Computed values

hydroxylated monoclinic HfO2(-111), with 2.3 terminal OH and 2.3 bridging OH per nm², N atom (bonded to C and W; one of 2 alike) of intact adsorbed W(NtBu)2(NMe2)2, coverage 0.57 per nm² | PBEsol ΔSCF on r²SCAN+rVV10 geometries (remark: its lab check passed, but had no case like this; at best metastable, as a reacted form is lower) | BE(N 1s) relative to E_vac of the surface prior to adsorption (single-line experimental calibration) 402.47 eV
(10-10) face of beta-Si3N4 bearing 4.5 NH2 and 4.5 NH species per square nanometre, surface N atom (bonded to 2 H and Si, and to Si of the adsorbate; donating an H bond to N; level with the adsorbate-free surface's top heavy atom; one of 2 alike) beside intact adsorbed SiCl4, surface concentration Γ = 0.76 nm⁻² | PBEsol ΔSCF on r²SCAN+rVV10 geometries (remark: its lab check passed, but had no case like this) | BE(N 1s) relative to E_vac of the surface prior to adsorption (single-line experimental calibration) 403.32 eV | N 1s core-level shift with respect to the substrate line 1.84 eV
α-cristobalite SiO2(101) with 4.9 single silanols per nm², N atom (in C4H12NO3Si; bonded to 2 C and Si; accepting an H bond from O) of the adsorbed product of the step O-SiMe2(NMe2)* + O3 → O-SiMe(NMe2)(OOOMe)* (earlier: SiMe2(NMe2)2 binds at O-H and loses NMe2 as HNMe2), coverage 0.61 per nm² | PBEsol ΔSCF on r²SCAN+rVV10 geometries (remark: its lab check passed, but had no case like this; the product may have lower forms) | BE(N 1s) relative to E_vac of the surface prior to adsorption (single-line experimental calibration) 404.65 eV